Simulation summary

Crystal & Space group & Case & Method & Remark & Result \\
\hline
ScRh2NiB & P4/mmm & +3% biaxial strain in the (110) plane, other dimensions held & MACE-MPA-0 (machine-learned potential) & - & lowest q = 0 optical phonon frequency ν$_{opt}$ (minus sign if imaginary) 68.74 cm-1 \\
rhombohedral ordered Hg$_{0.2}$Zn$_{0.8}$Te & R3m, rhombohedral & [1-100] axis strained uniaxially by +3% & DFT (PBEsol) & - & lowest q = 0 optical phonon frequency ν$_{opt}$ (minus sign if imaginary) 20.53 cm-1 \\
PtCoO$_2$ delafossite & - & biaxially strained by +3% in the (10-10) plane & HISS & - & lowest q = 0 optical phonon frequency ν$_{opt}$ (minus sign if imaginary) 168.3 cm-1 \\
orthorhombic Ba$_2$GaSi$_3$ & Pmm2, orthorhombic & - & PET-OMAD-S (machine-learned potential) & - & lowest q = 0 optical phonon frequency ν$_{opt}$ (minus sign if imaginary) -66.98 cm-1 \\
hexagonal La$_2$PtPdP$_2$ & P-6m2, hexagonal & biaxially strained by -2% in the (0001) plane & PET-OMat-S (machine-learned potential) & - & lowest q = 0 optical phonon frequency ν$_{opt}$ (minus sign if imaginary) 31.38 cm-1 \\
rhombohedral TiSi$_3$C$_4$ & R3m, rhombohedral & - & DFT (r2SCAN) & - & lowest q = 0 optical phonon frequency ν$_{opt}$ (minus sign if imaginary) 117.6 cm-1; orientation-averaged phonon thermal conductivity at 300 K 136.1 W m⁻¹ K⁻¹; phonon thermal conductivity κ$_{ph}$ in the plane normal to c at 300 K 181.2 W m⁻¹ K⁻¹; directionally averaged lattice thermal conductivity at 300 K without isotope scattering 155.2 W m⁻¹ K⁻¹ \\
rhombohedral In$_6$WO$_{12}$ & R-3, rhombohedral & - & DFT (PBEsol) & - & lowest q = 0 optical phonon frequency ν$_{opt}$ (minus sign if imaginary) 87.77 cm-1; average electronic part of the relative permittivity 5.461; n$_∞$ (orientational average) 2.337; optical anisotropy Δn (n$_e$ − n$_o$) -0.072 \\
Na2CaSnCl6 & R3 & - & PET-OMAD-S (machine-learned potential) & - & lowest q = 0 optical phonon frequency ν$_{opt}$ (minus sign if imaginary) 67.31 cm-1 \\
rhombohedral SrCaPt$_3$Zn & R3m, rhombohedral & under 5 GPa pressure & DFT (PBEsol) & - & lowest q = 0 optical phonon frequency ν$_{opt}$ (minus sign if imaginary) 78.07 cm-1 \\
NaBaHgSb & F-43m & - & PET-OMAD-S (machine-learned potential) & - & lowest q = 0 optical phonon frequency ν$_{opt}$ (minus sign if imaginary) 48.14 cm-1; orientation-averaged phonon thermal conductivity at 300 K 0.434 W m⁻¹ K⁻¹; directionally averaged lattice thermal conductivity at 300 K without isotope scattering 0.435 W m⁻¹ K⁻¹ \\
hexagonal MgNi$_2$Cu$_3$ & P6/mmm, hexagonal & - & HSE12s & - & lowest q = 0 optical phonon frequency ν$_{opt}$ (minus sign if imaginary) -46.83 cm-1 \\
tetragonal CsMg$_4$Bi$_3$ & P4/mmm, tetragonal & - & PET-MAD-S 1.6 (machine-learned potential) & - & lowest q = 0 optical phonon frequency ν$_{opt}$ (minus sign if imaginary) 39.64 cm-1 \\
Ta2AlCo5 & C222 & +2.4% uniaxial strain along [100], other dimensions held & MACE-MPA-0 (machine-learned potential) & - & lowest q = 0 optical phonon frequency ν$_{opt}$ (minus sign if imaginary) 68.60 cm-1 \\
La2Cu & I4/mcm & - & hybrid DFT (HSE06) & - & lowest q = 0 optical phonon frequency ν$_{opt}$ (minus sign if imaginary) 19.79 cm-1 \\
tetragonal Nb$_6$MoZn & I4/mmm, tetragonal & - & PET-OMat-S (machine-learned potential) & - & lowest q = 0 optical phonon frequency ν$_{opt}$ (minus sign if imaginary) 90.47 cm-1 \\
LaNiBi & F-43m & +1.2% shear strain between [001] and [110] & hybrid DFT (HSE06) & - & lowest q = 0 optical phonon frequency ν$_{opt}$ (minus sign if imaginary) 111.7 cm-1 \\
rhombohedral chromium silicon tritelluride (CrSiTe$_3$) & R-3, rhombohedral & - & rVV10 & - & lowest q = 0 optical phonon frequency ν$_{opt}$ (minus sign if imaginary) 76.64 cm-1 \\
BSe & R-3m & +0.8% biaxial strain in the (0001) plane & PET-MAD-S 1.6+D3(BJ) (machine-learned potential) & - & lowest q = 0 optical phonon frequency ν$_{opt}$ (minus sign if imaginary) 130.0 cm-1; orientation-averaged phonon thermal conductivity at 300 K 60.66 W m⁻¹ K⁻¹; phonon thermal conductivity κ$_{ph}$ in the plane normal to c at 300 K 89.24 W m⁻¹ K⁻¹; lattice thermal conductivity κ$_L$ along c at 300 K 3.490 W m⁻¹ K⁻¹; directionally averaged lattice thermal conductivity at 300 K without isotope scattering 125.0 W m⁻¹ K⁻¹ \\
orthorhombic In$_2$Al$_2$N$_3$As & Cmm2, orthorhombic & under 1.5 GPa pressure & DFT (PBEsol) & - & lowest q = 0 optical phonon frequency ν$_{opt}$ (minus sign if imaginary) 85.72 cm-1 \\
orthorhombic In$_3$BP$_3$As & Amm2, orthorhombic & - & DFT (r2SCAN) & - & lowest q = 0 optical phonon frequency ν$_{opt}$ (minus sign if imaginary) 50.15 cm-1; orientation-averaged phonon thermal conductivity at 300 K 8.646 W m⁻¹ K⁻¹; directionally averaged lattice thermal conductivity at 300 K without isotope scattering 8.670 W m⁻¹ K⁻¹ \\
MgCu2SnOSe3 & Cm & - & DFT (PBEsol) & - & lowest q = 0 optical phonon frequency ν$_{opt}$ (minus sign if imaginary) 51.76 cm-1 \\
cubic MgRhNiIn & F-43m, cubic & - & DFT (PBEsol) & - & lowest q = 0 optical phonon frequency ν$_{opt}$ (minus sign if imaginary) 146.8 cm-1 \\
C49 zirconium disilicide & - & biaxially strained by -3% in the (001) plane & hybrid DFT (HSE06) & - & lowest q = 0 optical phonon frequency ν$_{opt}$ (minus sign if imaginary) 159.8 cm-1 \\
L1₁-ordered PtCu & - & under 3 GPa pressure & hybrid DFT (HSE06) & - & lowest q = 0 optical phonon frequency ν$_{opt}$ (minus sign if imaginary) 108.8 cm-1 \\
SeO2 & P212121 & - & DFT (r2SCAN) & - & lowest q = 0 optical phonon frequency ν$_{opt}$ (minus sign if imaginary) 44.73 cm-1 \\
rhombohedral ordered In$_{0.4}$Ga$_{0.2}$Al$_{0.4}$Sb & R3m, rhombohedral & under 1 GPa pressure & PET-OMat-S (machine-learned potential) & - & lowest q = 0 optical phonon frequency ν$_{opt}$ (minus sign if imaginary) 25.29 cm-1 \\
tetragonal MnFeAl$_2$ & P4/mmm, tetragonal & biaxially strained by -1% in the (100) plane & DFT (r2SCAN) & - & lowest q = 0 optical phonon frequency ν$_{opt}$ (minus sign if imaginary) 167.9 cm-1 \\
trigonal CaNi$_2$PdZn$_2$ & P-3m1, trigonal & - & HSE03 & - & lowest q = 0 optical phonon frequency ν$_{opt}$ (minus sign if imaginary) 94.85 cm-1 \\
triclinic KBiIn$_2$I$_5$Cl & P1, triclinic & - & DFT (r2SCAN) & - & lowest q = 0 optical phonon frequency ν$_{opt}$ (minus sign if imaginary) 28.44 cm-1 \\
rhombohedral Sr$_2$LaBiO$_6$ & R-3, rhombohedral & - & DFT (PBEsol) & - & lowest q = 0 optical phonon frequency ν$_{opt}$ (minus sign if imaginary) 95.30 cm-1; average electronic part of the relative permittivity 4.655; n$_∞$ (orientational average) 2.158; optical anisotropy Δn (n$_e$ − n$_o$) -0.034 \\
rhombohedral Nb$_2$WB$_6$ & R-3m, rhombohedral & at the lattice parameters of Mo$_2$WB$_6$ & HISS & - & lowest q = 0 optical phonon frequency ν$_{opt}$ (minus sign if imaginary) 111.4 cm-1 \\
cubic silicon(IV) fluoride (SiF$_4$) & I-43m, cubic & under 8 GPa pressure & r2SCAN+D3(BJ) & doubtful & lowest q = 0 optical phonon frequency ν$_{opt}$ (minus sign if imaginary) 230.9 cm-1 \\